crystal, case, theory, remark, distance from the emptied site to the nearest Zr (after relaxation) [Å], distance from the emptied site to the nearest Ru (after relaxation) [Å], distance from the emptied site to the nearest O (after relaxation) [Å], distance from the moved O to the nearest Ru (after relaxation) [Å], distance from the moved O to the nearest O (after relaxation) [Å]
"shorted FeCAP made of (001)-oriented Pca21 ZrO2 and (100)-oriented, oxygen-terminated RuO2 electrodes", "8 cation planes thick, rutile RuO2 strained to fit the film, abrupt single-domain model, polarization counted from cubic fluorite, polarized from bottom to top, with one O moved from the film's outermost layer into the electrode at the top interface, one per 80 Å², neutral cell", r2SCAN+rVV10, not checked against measurements; an electrode reconstructed; the film's middle turned into the tetragonal phase, 2.09, 2.21, 2.23, 1.88, 2.15